First-principles data

[DD-r2SCAN] A-type La2O3, complex formed by substitutional zirconium on the lanthanum site and substitutional fluorine on the oxygen site, global-minimum configuration found for each charge state (remark: not checked against measurements): lowest eigenvalue of the elastic dipole tensor in charge state 0 (positive for lattice expansion) = -3.7 eV, middle principal value of the elastic dipole tensor Pij at q = 0 (positive = expands the crystal) = 0.2 eV, maximum eigenvalue of the elastic dipole tensor Pij for q = 0 (positive = expansive) = 2.6 eV
[r2SCAN] w-AlN, complex formed by substitutional oxygen on the nitrogen site and substitutional calcium on the aluminum site, global-minimum configuration found for each charge state (remark: not checked against measurements): lowest eigenvalue of the elastic dipole tensor in charge state 0 (positive for lattice expansion) = 9.4 eV, middle principal value of the elastic dipole tensor Pij at q = 0 (positive = expands the crystal) = 13.8 eV, maximum eigenvalue of the elastic dipole tensor Pij for q = 0 (positive = expansive) = 17.8 eV